Computed values

free-standing ZrO<sub>2</sub> slab (parent phase: polar orthorhombic Pca21, orientation: (100), cation layers: 6), polar axis c, 1×2 cell, bare, doped with 1 La for Zr and 1 interstitial H per 51 Å² cell, dopants in the second cation layer / r2SCAN on r2SCAN+rVV10 geometries (remark: not checked against measurements; includes a move of the H to the surface) / ΔE<sub>sol</sub> (host + hexagonal La<sub>2</sub>O<sub>3</sub> + H<sub>2</sub>O → doped host + monoclinic ZrO<sub>2</sub>): -0.421 eV per La / change in vacuum-level offset upon doping (face nearer the dopants minus far face): -1.59 eV
free-standing (-111) slab of monoclinic (P21/c) Hf<sub>0.5</sub>Zr<sub>0.5</sub>O<sub>2</sub> with 6 cation layers, Hf and Zr in alternate planes, bare, doped with 2 La for Hf and 1 O vacancy per 44 Å² cell, dopants in the middle layers / LDA on r2SCAN+rVV10 geometries (remark: not checked against measurements) / E<sub>sol</sub> (from h-La<sub>2</sub>O<sub>3</sub>, releasing m-HfO<sub>2</sub>): 0.825 eV per La / vacuum-level step change abs(ΔE<sub>vac</sub>(doped) − ΔE<sub>vac</sub>(undoped)): 0.28 eV